Computed values

As in place of one Cu atom 1.0 Å below the Al-terminated θ-CuAl2(001) surface, As relaxes off the site | BEEF-vdW on rescaled rev-vdW-DF2 geometries (remark: the same calculation in rev-vdW-DF2 missed its lab check on pure metals) | substitution energy (As taken from gaseous AsH3 minus 3/2 H2, Cu returned to solid Cu): -1.05 eV | segregation energy (from the like site 3.5 Å deep, negative if this site is favored): -1.76 eV
gas-phase ion-pair formation e⁻ + HfCl(OMe)3 → HfCl(OMe)2⁺ + OCH3⁻ + e⁻ | r²SCAN-D4//ωB97X-D3(BJ) (remark: not checked against measurements) | thermochemical threshold energy at 0 K: 10.08 eV
a-InGaZnO4 (low density, 4.75 g/cc), O atom (neighbours Ga at 1.80 Å (which has 4 O), In at 2.11 Å (5 O), In at 2.13 Å (5 O)), defect-free, quenched sample 1, 1 eV broadening, energy scale calibrated to ZnO's measured peak | r²SCAN with a full core hole (remark: not checked against measurements; a learned potential made the glass) | peak cross-section of the O K-edge absorption (1st of 2 peaks): 1.03 Mb | peak cross-section of the O K-edge absorption (2nd of 2 peaks): 0.88 Mb
Al-site Mn in the Σ5 (310)/[001] symmetric tilt GB of NiAl with the CsCl structure, 1.29 solute atoms per nm² | PBEsol + Landauer transport (remark: the same calculation in r2SCAN missed its lab check on pure metals' clean boundaries; what a magnetic solute adds depends strongly on the functional; may not be converged) | specific resistance of one spin channel alone (spin up): 1.11 fΩ m² | specific resistance of one spin channel alone (spin down): 1.27 fΩ m²
TiCl2* + H* → TiCl* + HCl* on the Si-terminated C49-TiSi2(021) surface (lattice parameters a < c < b) | harmonic transition-state theory on optB88-vdW//rev-vdW-DF2 (remark: the same calculation in rev-vdW-DF2 missed its lab check on barriers; only an estimate, as no saddle converged) | log10 of the forward rate constant in s⁻¹ (200 °C, per site at unit coverages): -1.1 | log10 of the forward rate constant in s⁻¹ (300 °C, per site at unit coverages): 1.7 | log10 of the forward rate constant in s⁻¹ (400 °C, per site at unit coverages): 3.6 | log10 of the backward rate constant in s⁻¹ (300 °C, per site at unit coverages): 11.9
the first transition state in the aqueous cleavage of the B-N bond of B(OH)2-NHB(NH2)2 (a cluster model of boron nitride) by HF2⁻, 3 further explicit waters, etchant at 1 mol/L, associative path; at this point: B-F forms | B3LYP-D4/C-PCM | B-N distance (bond to the leaving group): 1.483 Å | magnitude of the imaginary frequency: 257 cm-1 | B-F distance (forming bond): 2.000 Å | angle between the forming bond and the bond to the leaving group: 98 degrees
low quartz (silica), sulfur–nitrogen defect pair (S_O–N_O), charge -1, atom: Si with 1 N at 1.61 Å, 2 O at 1.65 to 1.66 Å and 1 S at 2.14 Å, 1.6 Å from the defect | r²SCAN ΔSCF (remark: such values missed their lab check; the frozen core may make Si's shifts 10 to 20% too large) | core-level Si 2p binding-energy shift (relative to the perfect crystal): -2.65 eV | initial-state part of the Si 2p shift (relative to the perfect crystal): -2.06 eV | final-state (screening) part of the Si 2p shift (relative to the perfect crystal): -0.59 eV
gaseous ZnMe(SiH3)⁻, doublet, anion of: methyl(silyl)zinc | ωB97X-D3(BJ) (remark: the ion is at best metastable) | Hirshfeld charge on the Zn atom: -0.04 e | Hirshfeld charge on the methyl ligand: -0.43 e | Hirshfeld charge on the silyl ligand: -0.53 e | Hirshfeld spin population on the Zn atom: 0.63 | Hirshfeld spin population on the methyl ligand: 0.13 | Hirshfeld spin population on the silyl ligand: 0.24
clean GaN(10-10) under −3.0% biaxial strain, neutral In atom on Ga's site, 1.24 nm² cell | r²SCAN+rVV10 (remark: this method missed its lab check) | segregation energy from the sixth atomic layer to the top atomic layer (negative if favourable): -0.46 eV | segregation energy from the sixth atomic layer to the second atomic layer (negative if favourable): 0.03 eV | segregation energy from the sixth atomic layer to the third atomic layer (negative if favourable): -0.13 eV | segregation energy from the sixth atomic layer to the fourth atomic layer (negative if favourable): -0.01 eV
GaAs (F-43m), Zr on Ga's site at the extrinsic stacking fault on (111), charge +1 | HSE06 on r²SCAN geometries (VASP) (remark: not checked against measurements; uncertain by about 0.005 eV from the potential step across the fault) | segregation energy (on the site nearest the fault plane, negative if bound, from the side of the polar fault on which the guest's energy is lower): -0.090 eV
monolayer HfSe2 on a polar monolayer of CuInP2Se6, √3×√3 on 1×1 cells, rotated by 30°, the polar layer strained to fit, the polar layer's dipole towards HfSe2, which lies on its side with the Cu | rev-vdW-DF2 with spin-orbit coupling (remark: not checked against measurements) | valence band maximum relative to the vacuum above (at Γ in the supercell's folded zone): -5.486 eV | share of the valence band maximum on layer 1 from the bottom: 4 % | share of the valence band maximum on layer 2 from the bottom: 96 % | conduction band minimum relative to the vacuum above (at M in the supercell's folded zone): -5.172 eV | share of the conduction band minimum on layer 1 from the bottom: 2 % | share of the conduction band minimum on layer 2 from the bottom: 98 %
CHCCHC on the (111) surface of copper | r²SCAN+rVV10//rev-vdW-DF2 (remark: the same calculation in rev-vdW-DF2 missed its lab check) | formation energy (against CH4(g) and H2(g)): 7.73 eV
carbon-doped oxide (SiCOH) with one CH3 for every three Si (amorphous Si30C10O55H30 model), reaction Si-O + HCl → Si-Cl + H-O of one molecule with one Si-O bond, lowest found in a search over such bonds | r²SCAN on r²SCAN+rVV10 geometries (remark: barely checked against measurements; the glass is a bond-switching model; probably about 0.2 eV too low, to judge by coupled cluster on molecules) | transition-state energy (relative to the free gas and the empty glass): 0.99 eV
aqueous species MoO3(C2H4NO2)(H2O)⁻, distorted octahedral, singlet, ligand bound by 1 amine N and 1 carboxyl O; ligand, in any protonation state: glycinate | ωB97M-V/SMD//B3LYP-D4 with no outer waters | Wiberg bond order from Mo to the ligand's carboxyl O: 0.32 | Wiberg bond order from Mo to the ligand's amine N: 0.26 | lowest Wiberg bond order from Mo to oxo: 1.48 | highest Wiberg bond order from Mo to oxo: 1.55 | Wiberg bond order from Mo to water: 0.14
rhombohedral germanium telluride, interstitial manganese atom | HSE06 | distance from the Mn atom to its nearest neighbour, Te (charge +2): 2.70 Å | distance from the Mn atom to its nearest neighbour, Te (charge +1): 2.72 Å
AlMe2Cl adsorbed on AlN(10-10), with one NH2 on each top Al and one H on each top N, coverage 1.08 per nm², intact | ωB97M-V//r²SCAN+rVV10 (remark: not checked against measurements; counts from the monomer, though the vapour can be largely dimers) | adsorption energy (negative if bound): -1.83 eV
clean tungsten (110) surface, Mo(C6H6)2 adsorbed on a full inhibitor layer of (dimethylamino)trimethylsilane (bound by SiMe3(NMe2) → SiC5H14N* + ½ H2; 2.0 per nm²), 1.48 nm² cell | optB88-vdW//r²SCAN+rVV10 (remark: not checked against measurements; a structure isn't fully relaxed; it binds more strongly between the inhibitors; the adsorbed precursor has a lower state, perhaps behind a barrier) | molecular adsorption energy (negative if bound): -0.67 eV
single Zn dopant replacing a host atom 2.5 Å under the Mo(111) surface | BEEF-vdW on rescaled rev-vdW-DF2 geometries (remark: the same calculation in rev-vdW-DF2 missed its lab check on pure metals) | substitution energy (Zn taken from solid Zn, Mo returned to solid Mo): 0.96 eV | segregation energy (from the like site 5.2 Å deep, negative if this site is favored): 0.02 eV
TiO2 (rutile), (101) film clamped to the lattice of WO2, space group P1, the ideal rutile cell's axes, single domain at 0 K and fixed strain | PBEsol (remark: the same calculation in r2SCAN+rVV10 missed its lab check; undoped rutile TiO2 comes out much too soft) | permittivity between fields of ±1 MV/cm (normal to the film): 104 | polarization induced by 1 MV/cm (normal to the film, in the stiffer sense): 9.12 μC/cm² | energy density stored at 1 MV/cm (normal to the film, in the stiffer sense): 4.58 J/cm³
gas-phase reaction Hf(MeCp)2(CH3)2 + B(OH)(OSiH3)2 → Hf(OB(OSiH3)2)(MeCp)2(CH3) + CH4, second reactant: a molecular model of boron's hydroxyl; surface modeled: silica | PBE0-D3(BJ)//ωB97X-D3(BJ) (remark: not checked against measurements) | activation enthalpy at 298 K (from separated reactants, singlet path): 17.3 kJ/mol
clean (101) face of TiO2 in the anatase structure, O atom (in Cl3MoO; bonded to Mo, and to Ti of the surface) of reacted MoOCl4 (split into Cl3MoO (on O and Ti) and Cl (on Ti)), coverage 0.86 per nm² | PBEsol ΔSCF on r²SCAN+rVV10 geometries (remark: not checked against measurements; other products may be lower) | core-level O 1s binding-energy shift (relative to O bonded to Mo in gaseous MoOCl4): -1.96 eV
methyl-terminated OSG (SiCOH) with Me/Si = 1.0 (Si22C22O33H66 cell), one HCl molecule, at one cell's bottleneck, centred 1.94 Å from the nearest atom of the undisturbed glass, closest contact H to O 1.60 Å | transition-state theory on r²SCAN+rVV10 (remark: not checked against measurements; the glass is a bond-switching model; may hold only below about 10^5 Pa; a lower path may be missing; uncertain by an order of magnitude or more; a real film may be far more permeable) | log10 of the permeability in mol/(m s Pa) (that cell's, dilute gas, 25 °C): -21.5
substitutional P at the Si site 5.0 Å below the Ni/Si-terminated NiSi(010) surface, axes b < a < c | rev-vdW-DF2 | height of P above the clean surface's top atoms: -4.99 Å | displacement of P from the lattice site: 0.03 Å | distance from P to the nearest Ni: 2.22 Å | distance from P to the nearest Si: 2.69 Å | Bader charge of P: -0.23 e | largest displacement of a host atom: 0.06 Å
m-hafnium oxide, tin–silicon defect pair (Sn_Hf–Si_Hf), charge +1, C1 symmetry, local vibrational mode: the highest of 3, mainly a stretch of O-Si | r2SCAN (remark: its lab check passed, but had no case like this) | isotope shift of the harmonic wavenumber (³⁰Si in place of ²⁸Si at the defect's Si): -9.0 cm-1
the gas-phase dissociative ionization e⁻ + SbOF3 → SbF3⁺ + O + 2 e⁻ | B2GP-PLYP-D3(BJ)//ωB97X-D3(BJ) (remark: not checked against measurements) | thermochemical threshold energy at 0 K: 13.87 eV
NiCp2 adsorbed on Ni-terminated δ-Ni2Si(100) (axes b < a < c) | detailed balance with unit sticking on optB88-vdW//rev-vdW-DF2 (remark: the same calculation in rev-vdW-DF2 missed its lab check on binding energies) | log10 of the desorption rate constant in s⁻¹ (200 °C): 0.7 | log10 of the desorption rate constant in s⁻¹ (300 °C): 3.7 | log10 of the desorption rate constant in s⁻¹ (400 °C): 5.7
Ru(0001) (bare) against a-Si3N4 terminated by NH2 at 4.3 per nm² and NH at 4.3 per nm², initial uptake of bis(ethylcyclopentadienyl)ruthenium after the inhibitor bis(dimethylamino)dimethylsilane (100 Pa; a full layer wherever it stays), precursor at 10 Pa | transition-state theory on r²SCAN+rVV10 (no better than guessing on published processes) (remark: this method missed its lab check on sticking probabilities; first steps on ideal surfaces, not a film's selectivity; one patch of a glass that a learned potential made; the slab has a lower form; this approach missed its lab check on selectivity; uptake on Ru(0001) is rough; uptake on Si3N4 is rough) | log10 of the uptake rate on Ru(0001) over that on Si3N4 (150 °C): 19.3 | log10 of the uptake rate on Ru(0001) over that on Si3N4 (250 °C): 15.6 | log10 of the uptake rate on Ru(0001) over that on Si3N4 (350 °C): 13.1
orthorhombic HfOsSi (Ima2, orthorhombic), r2SCAN structure, axes c < a < b | r²SCAN + spin-orbit coupling | ballistic conductance per area (across the (001) plane): 0.145 ×10¹⁵ S/m² | ballistic conductance per area (across the (100) plane): 0.325 ×10¹⁵ S/m² | ballistic conductance per area (across the (010) plane): 0.120 ×10¹⁵ S/m² | ballistic conductance per area (across the (110) plane): 0.294 ×10¹⁵ S/m² | ballistic conductance per area (across the (101) plane): 0.253 ×10¹⁵ S/m² | ballistic conductance per area (across the (011) plane): 0.146 ×10¹⁵ S/m²
clean Si(001)-2×1, calculated in a cell of four dimers, neutral Ge atom on Si's site, 1.18 nm² cell | r²SCAN+rVV10 (remark: its k-points omit Γ, so the gap may be too wide) | highest occupied level of the slab (with Ge in the fourth atomic layer (between the dimer rows), relative to vacuum): -5.33 eV | lowest unoccupied level of the slab (with Ge in the fourth atomic layer (between the dimer rows), relative to vacuum): -4.88 eV | highest occupied level of the slab (with Ge in the fourth atomic layer (under a dimer row), relative to vacuum): -5.33 eV | lowest unoccupied level of the slab (with Ge in the fourth atomic layer (under a dimer row), relative to vacuum): -4.88 eV
gaseous TiI, name: titanium monoiodide | PBE0-D3(BJ)//ωB97X-D3(BJ) (remark: the doublet is spin-contaminated, so the true gap may differ much) | electronic energy of the doublet relative to the quartet: 0.61 eV
zinc-blende BP (F-43m), As on P's site | r2SCAN | Bader charge of the As atom (defect charge 0): -0.26 e
RhSi (Pnma), randomly placed Rh atoms on Si sites, 6.0 per 100 lattice sites, or 12% of the Si sites | PBEsol (remark: many defects may have changed form on relaxing; a cell changed shape, which a film might not allow) | shortest distance from Si to the nearest Si: 2.58 Å | shortest distance from Si to the nearest Rh: 2.25 Å | shortest distance from Rh to the nearest Rh: 2.43 Å